When the (100) surface of NbCrTe5 in P21/m (8.8 Å film) is calculated with DFT-HSE06, the calculated band gap E$_{g}$ is 0.00 eV.
We ran DFT-r2SCAN on the (110) tetragonal LaMg$_{5}$Sr$_{4}$ surface in P4/mmm (slab thickness = 11.5 Å) and found that its mean NN distance is 3.438 Å, its separation of the film's two opposite outermost atomic planes is 9.221 Å and its separation of the closest pair of atoms is 3.278 Å.
When MgZn5O6 in P-4m2 is calculated with AK13, the calculated maximum gap around the Fermi energy is 2.192 eV and the calculated gap between the highest occupied and lowest unoccupied levels is 2.192 eV.
When the (10-11) rhombohedral Ni$_{2}$Se$_{3}$ surface in R-3c (slab thickness = 10.0 Å) is calculated with r2SCAN+rVV10, the surface energy is 0.83 J/m^2.
We ran rev-vdW-DF2 on a free-standing 2D crystal of trigonal GaInTe$_{2}$ in P3m1 (layer count 2) (remark: doubtful) and found that its EA is 4.34 eV.
When La substituting for Ba in BaSi2 in P4332 (1 in 8) is calculated with DFT-r2SCAN, the calculated gap between the highest occupied and lowest unoccupied levels is 0.000 eV.
We ran rVV10 on the (101) tetragonal Ir$_{3}$Si surface in I4/mcm (slab thickness = 10.9 Å) (remark: doubtful: it includes the strain energy of another functional's geometry) and found that its surface energy is 2.35 J/m^2.
We ran DFT-r2SCAN on Ti at the vanadium position in monoclinic VCaO$_{2}$ in C2/m (1 of 8 replaced) and found that its highest spin magnetic moment among all atomic sites is 2.291 μB.
We ran r2SCAN+D3(BJ)-ATM+SOC on a neutral native In interstitial in hexagonal In$_{2}$PtHf$_{6}$ in P-62m (cell size N$_{atoms}$ = 27) and found that its density of states within about 0.4 eV of the Fermi energy is 0.760 states/eV per atom.
We ran DFT-HSE06 on a (010)-oriented film of Fe$_{2}$Ti$_{4}$As$_{3}$ (film thickness ca. 11 Å, Miller–Bravais indices {10-10} in the hexagonal parent, Zr substitution at the outermost Ti positions) and found that its density of states within about 0.2 eV of the Fermi energy is 0.291 states/eV per atom, its near-E$_{F}$ spin polarization is -40.88 % and its highest spin magnetic moment among all atomic sites is 3.005 μB.
We ran r2SCAN+SOC on tetragonal In$_{4}$Ag in I4/m and found that its density of states within about 0.2 eV of the Fermi energy is 0.432 states/eV per atom.
When tetragonal WNb$_{4}$Si$_{3}$ in I4/mcm is calculated with DFT-PBEsol (remark: without LO-TO splitting), the top zone-centre optical mode is 422 cm^-1.
When the (001) orthorhombic CrThS$_{3}$ surface in Pnma (slab thickness = 11.7 Å) is calculated with DFT-PBEsol (remark: not the ground state), the surface energy is 0.79 J/m^2.
When the (110) tetragonal ZnPt$_{5}$Co$_{4}$ surface in P4/mmm (slab thickness = 5.7 Å) is calculated with DFT-PBEsol (remark: doubtful), the near-E$_{F}$ spin polarization is -60.74 %.
When a neutral In monovacancy (site 1 of 2) in tetragonal GaIn$_{3}$Sb$_{4}$ in P-4m2 (cell size N$_{atoms}$ = 32) is calculated with DFT-r2SCAN, the calculated gap between the highest occupied and lowest unoccupied levels is 0.000 eV.
When the (010) surface of Ba2GeO2Te2 in P21/m (6.4 Å film) is calculated with DFT-PBEsol, the ionization energy is 5.06 eV.
When the (001) surface of SrIrIn2Ga2 in Pmma (21.8 Å film) is calculated with DFT-HSE06, the calculated band gap E$_{g}$ is 0.00 eV.
When Cd at the In position (site 1 of 5) in rhombohedral Sn$_{3}$In$_{5}$Au$_{4}$ in R3m (Cd doping level: 6.67%) is calculated with DFT-PBEsol, the density of states within about 0.4 eV of the Fermi energy is 0.366 states/eV per atom.
We ran DFT-r2SCAN on a neutral Ni vacancy in La2Ni2GeSi in P4mm (24-atom cell) and found that its mean outward displacement of first-shell atoms from the defect site is 0.029 Å and its largest atomic shift in the host crystal is 0.081 Å.
We ran rev-vdW-DF2 on a free-standing 2D crystal of tetragonal LiO$_{2}$Cl in P4$_{2}$/ncm (layer count 3) and found that its cleavage energy E$_{cl}$ is 0.29 J/m^2.
When Mo at the Ge position in chalcopyrite MgGeAs$_{2}$ (1 of 8 replaced) is calculated with optB86b-vdW (remark: doubtful: it includes the strain energy of another functional's geometry), the energy of substitution is 1.70 eV.
When monoclinic TaHfSe$_{2}$Te$_{2}$ in C2/m is calculated with HSE06+D3(BJ), the calculated band gap E$_{g}$ is 0.00 eV.
We ran PBEsol+SOC on a (110)-oriented film of LaCaS$_{2}$ (approximately 12 Å thick, {100} in cubic notation) and found that its calculated band gap E$_{g}$ is 0.00 eV.
When the (010) surface of AgF2 in Pbcn (15.9 Å film) is calculated with DFT-r2SCAN, the mean NN distance is 2.081 Å, the separation of the film's two opposite outermost atomic planes is 14.23 Å and the separation of the closest pair of atoms is 2.026 Å.
We ran DFT-PBEsol on the (110) surface of FrTlCl3 in Fm-3m (7.8 Å film) and found that its surface energy is 0.11 J/m^2.
When In at the Zn position in tetragonal MnZn$_{2}$AgS$_{4}$ in I-42m (1 of 8 replaced) is calculated with vdW-DF-C09, the density of states within about 0.4 eV of the Fermi energy is 0.279 states/eV per atom, the near-E$_{F}$ spin polarization is 98.07 %, the total magnetization of the cell is 17 μB and the highest spin magnetic moment among all atomic sites is 3.955 μB.
When AuNi3In in C2/m is calculated with DFT-PBEsol, the avg. distance from Au to its 15 NNs is 2.835 Å.
When Be2CuGaSe4 in No. 121 is calculated with DFT-r2SCAN, the average volume per atom is 19.5 Å^3/atom.
We ran DFT-PBEsol on a neutral Zn-on-Ni antisite (site 3 of 5) in tetragonal ZnNi$_{14}$Nb in P4/mmm (32-site supercell, all Δμ = 0 relative to the elemental phases) and found that its E$_{form}$ is -0.50 eV.
When the (100) surface of EuCoGe3 in I4mm (6.4 Å film) is calculated with DFT-PBEsol, the highest spin magnetic moment among all atomic sites is 6.752 μB.
When a neutral Mg monovacancy (site 3 of 3) in monoclinic Mg$_{5}$CaSe$_{6}$ in C2/m (cell size N$_{atoms}$ = 36) is calculated with r2SCAN+D4 (remark: doubtful: the moment doesn't fit the electron count, so bands are partly filled on this k-mesh), the calculated maximum gap around the Fermi energy is 2.905 eV and the calculated gap between the highest occupied and lowest unoccupied levels is 0.000 eV.
We ran DFT-r2SCAN on monoclinic InZnGeAs$_{3}$ in Cm and found that its density of states within about 0.2 eV of the Fermi energy is 0.013 states/eV per atom.